Simulation summary

freestanding polar orthorhombic (Pmn2_1) HfO2 (101) slab with 6 cation layers, indexed on a 3.4 × 5.1 × 3.8 Å cell, with 1 × (F⁻ added on the positive face and O replaced by F on the negative face) per 26 Å² cell by PBEsol on r²SCAN+rVV10 geometries (remark: not checked against measurements; includes the effect of the field from its faces' net charge; it may have no barrier to the lower form; only metastable) -> excess energy normalised to surface area, averaged over both sides, taking the crystal and free HF and H2O at 0 K as zero 1.177 J/m², energy with respect to the bulk monoclinic (P21/c) phase and isolated HF and H2O molecules at 0 K 435.2 meV per cation
GaN, migration of the O_N–Va_N pair, path: the lowest for long-range travel within one plane, charge +2 by r²SCAN (remark: the pair may not be bound; a rival form or path lies close; it may have changed its form; not checked against measurements) -> migration energy at +2% biaxial strain in the (001) plane 3.737 eV
amorphous SiO2 with a monoclinic HfO2(001) overlayer, O atom (bonded to 3 Hf at 2.03 to 2.24 Å; 2.2 Å from the defect's centre; 2.9 Å into the monoclinic HfO2 from the interface) at an O vacancy (charge +2; 1.8 Å into the monoclinic HfO2 from the interface) in a stack by r²SCAN ΔSCF on HSE06 geometries (remark: atoms' shifts narrowly missed their lab check; one small model of the interface; atoms move off their sites) -> ΔBE of O 1s (reference: mean line inside monoclinic HfO2, defect absent) 0.58 eV
CuAu-I Ga0.5Al0.5As, Na-on-Al substitution, an ordered alloy by HSE06 -> nearest-neighbour distance d_NN of Na (neighbour: As), charge 0 2.67 Å, off-center displacement of Na (charge state 0) 0.32 Å, nearest-neighbour distance d_NN of Na (neighbour: As), charge -1 2.65 Å, off-center displacement of Na (charge state -1) 0.30 Å, nearest-neighbour distance d_NN of Na (neighbour: As), charge -2 2.62 Å, off-center displacement of Na (charge state -2) 0.02 Å
pre-reactive complex for the silylation reaction CuI + SiH4 → Cu(SiH3) + HI in the gas phase, singlet by ωB97X-D3(BJ) -> r_H–I (bond formed during the reaction) 3.98 Å, H–I Mayer BO (bond made in the reaction) 0.00
clean (100) surface of TiN, bis(ethylbenzene)molybdenum adsorbed on a full inhibitor layer of acetylacetone (enol) (bound by Hacac → C5H7O2* + ½ H2; 3.4 per nm²), 1.78 nm² cell by transition-state theory on rev-vdW-DF2//r²SCAN+rVV10 (remark: not checked against measurements; with estimated vibrations) -> log10 of the rate coefficient for molecular desorption in s⁻¹ at 150 °C 12.8
Ga-Zn-O in the amorphous phase (Ga:Zn at. ratio 2:1), O atom (neighbours Ga at 1.83 Å (which has 4 O), Ga at 1.83 Å (3 O), Zn at 2.06 Å (5 O); 3.17 Å from the defect) at an O vacancy (charge +1; the missing O was bonded to 3 Ga; nearest metals Ga at 1.9 Å, Ga at 2.1 Å, Ga at 2.4 Å, Ga at 2.8 Å and Zn at 3.1 Å) by LAK on r²SCAN geometries (remark: a learned potential made the glass; this form is never the stable one in HSE06) -> spin-up minus spin-down s-electron count in the atomic PAW sphere 0.005 electrons, p-electron spin moment of the atom within its PAW sphere 0.051 electrons
rupture of the Si–N linkage upon OH⁻ attack on Si(NH2)3–NHSi(OH)3 (a molecular model of silicon nitride) in aqueous media, 3 further explicit waters, etchant at 1 mol/L, associative path by ωB97M-V/SMD//B3LYP-D4 (remark: this method missed its lab check; ωB97M-V's Si-N barriers are far below those from measured etch rates) -> maximum Gibbs energy rise from the reactants or any minimum to a later transition state at 25 °C 53.6 kJ mol⁻¹, per-bond log10 TST rate (rate in s⁻¹) for 1 M etchant at T = 25 °C 3.4, common logarithm of the per-bond second-order rate constant k_2 in L mol⁻¹ s⁻¹ (Eyring theory, 25 °C, infinite dilution) 4.3
amorphous InGaZnO4, O atom (bonded to 1 In, 1 Ga and 2 Zn at 1.82 to 2.48 Å), defect-free, quenched sample 4 by r²SCAN (remark: such values missed their lab check; a learned potential made the glass) -> ¹⁷O quadrupolar coupling constant C_Q -2.15 MHz, quadrupole asymmetry parameter η 0.68
Mo_Ta in Ta(110) (site depth 4.6 Å) by rev-vdW-DF2 -> z(Mo) − z(top atoms of clean surface) -4.60 Å, Δr(Mo) relative to the lattice site 0.02 Å, Mo–Ta nearest-neighbour distance 2.81 Å, Bader effective charge of Mo -0.55 e, maximum host-atom displacement 0.07 Å
gas-phase dissociation [(LiCl)2]⁻ (rearranged) → LiCl⁻ + LiCl by ωB97M-V//ωB97X-D3(BJ) (remark: not checked against measurements; the ion is at best metastable) -> reaction energy for dissociation at 0 K 1.70 eV
clean Cu(111), one impact of a neutral 25 eV Cl atom, incident along the normal, on a line that passes 0.71 Å from Cu at the top and 1.90 Å from Cu at the top, slab at 0 K, at the moment of the greatest force on the projectile by RPBE on r²SCAN geometries (remark: not checked against measurements; one trajectory, not a mean) -> potential energy referenced to the undisturbed surface and a distant projectile 11.95 eV